orthorhombic Ni3InAs (Pbcm) by r2SCAN meta-GGA => ω_p 3.28 eV, square root of the mean-square Fermi velocity 3.48 ×10⁵ m/s, ρλ 17.5 ×10⁻¹⁶ Ω m², lowest plasma frequency ω_p 2.42 eV, highest plasma frequency ω_p in any direction 3.92 eV, product of resistivity and electron mean free path along the most favourable axis 13.0 ×10⁻¹⁶ Ω m²
Au2SnTe (P21/m) by r2SCAN+rVV10 => ω_p 4.68 eV, square root of the mean-square Fermi velocity 8.71 ×10⁵ m/s, ρλ 21.0 ×10⁻¹⁶ Ω m², lowest plasma frequency ω_p 1.63 eV, highest plasma frequency ω_p in any direction 6.17 eV, product of resistivity and electron mean free path along the most favourable axis 12.6 ×10⁻¹⁶ Ω m²
tetragonal LaAuZn2Ge (I4mm) by r2SCAN meta-GGA => ω_p 4.70 eV, square root of the mean-square Fermi velocity 6.49 ×10⁵ m/s, ρλ 15.3 ×10⁻¹⁶ Ω m², lowest plasma frequency ω_p 4.46 eV, highest plasma frequency ω_p in any direction 4.82 eV, product of resistivity and electron mean free path along the most favourable axis 14.1 ×10⁻¹⁶ Ω m²
Cu2AgGa8 (C2/m) by r2SCAN meta-GGA => ω_p 6.07 eV, square root of the mean-square Fermi velocity 8.39 ×10⁵ m/s, ρλ 12.0 ×10⁻¹⁶ Ω m², lowest plasma frequency ω_p 5.77 eV, highest plasma frequency ω_p in any direction 6.59 eV, product of resistivity and electron mean free path along the most favourable axis 10.5 ×10⁻¹⁶ Ω m²
monoclinic La3Ru2In3 (C2/m) by r2SCAN meta-GGA => ω_p 2.87 eV, square root of the mean-square Fermi velocity 4.11 ×10⁵ m/s, ρλ 25.9 ×10⁻¹⁶ Ω m², lowest plasma frequency ω_p 2.25 eV, highest plasma frequency ω_p in any direction 3.15 eV, product of resistivity and electron mean free path along the most favourable axis 21.6 ×10⁻¹⁶ Ω m²
orthorhombic LaNi5Zn7 (Imm2) by r2SCAN meta-GGA => ω_p 3.73 eV, square root of the mean-square Fermi velocity 4.42 ×10⁵ m/s, ρλ 16.8 ×10⁻¹⁶ Ω m², lowest plasma frequency ω_p 2.40 eV, highest plasma frequency ω_p in any direction 4.89 eV, product of resistivity and electron mean free path along the most favourable axis 10.3 ×10⁻¹⁶ Ω m²
tetragonal NbMnAl2 (P4/mmm) by r2SCAN meta-GGA => ω_p 4.78 eV, square root of the mean-square Fermi velocity 5.46 ×10⁵ m/s, ρλ 12.7 ×10⁻¹⁶ Ω m², lowest plasma frequency ω_p 4.07 eV, highest plasma frequency ω_p in any direction 5.10 eV, product of resistivity and electron mean free path along the most favourable axis 11.3 ×10⁻¹⁶ Ω m²
hexagonal SrSc5In3 (P6_3/mcm) by r2SCAN meta-GGA => ω_p 1.93 eV, square root of the mean-square Fermi velocity 2.17 ×10⁵ m/s, ρλ 33.9 ×10⁻¹⁶ Ω m², lowest plasma frequency ω_p 1.71 eV, highest plasma frequency ω_p in any direction 2.30 eV, product of resistivity and electron mean free path along the most favourable axis 22.2 ×10⁻¹⁶ Ω m²
tetragonal Zr6IrPt (I4/mmm) by r2SCAN meta-GGA => ω_p 4.04 eV, square root of the mean-square Fermi velocity 4.05 ×10⁵ m/s, ρλ 12.9 ×10⁻¹⁶ Ω m², lowest plasma frequency ω_p 3.69 eV, highest plasma frequency ω_p in any direction 4.21 eV, product of resistivity and electron mean free path along the most favourable axis 12.0 ×10⁻¹⁶ Ω m²
orthorhombic Pd14PtCu (Amm2) by r2SCAN meta-GGA => ω_p 4.71 eV, square root of the mean-square Fermi velocity 3.23 ×10⁵ m/s, ρλ 9.14 ×10⁻¹⁶ Ω m², lowest plasma frequency ω_p 4.19 eV, highest plasma frequency ω_p in any direction 5.02 eV, product of resistivity and electron mean free path along the most favourable axis 8.36 ×10⁻¹⁶ Ω m²
cubic Gd3GaN (Pm-3m) by r2SCAN meta-GGA => ω_p 2.89 eV, square root of the mean-square Fermi velocity 4.75 ×10⁵ m/s, ρλ 29.3 ×10⁻¹⁶ Ω m², charge-current spin polarization P_j 79 %
SrCa5Zn4 (P4/mmm) by r2SCAN meta-GGA => ω_p 4.42 eV, square root of the mean-square Fermi velocity 5.36 ×10⁵ m/s, ρλ 15.5 ×10⁻¹⁶ Ω m², lowest plasma frequency ω_p 3.63 eV, highest plasma frequency ω_p in any direction 4.77 eV, product of resistivity and electron mean free path along the most favourable axis 13.9 ×10⁻¹⁶ Ω m²